Calculated properties

HISS gives an O vacancy with added 2 Cl near the interface of SiO2 on Si(001) (model 2) (0.8 Å into the Si from interface 1) (remark: one site in one model; a metastable level in HSE06; the passivant doesn't stay bonded at the defect; the same calculation in HSE06 missed its lab check) a -1/-2 CTL with respect to the VBM of Si of 1.24 eV.

TASK predicts that interstitial B near the interface of HfO2/SiO2 on Si(001) (model 2) (0.0 Å into the amorphous SiO2 from interface 3, the second interface of SiO2 with HfO2, bonded to 2 O at charge +3, bonded to 2 Hf + 1 O at charge -1) (remark: one site in one model; one charge is only metastable; includes a wider rearrangement of the stack; not converged with the cell's size; its depth differs with its charge; the same calculation in HSE06 missed its lab check) has a +3/+2 CTL with respect to the VBM of Si of -0.25 eV.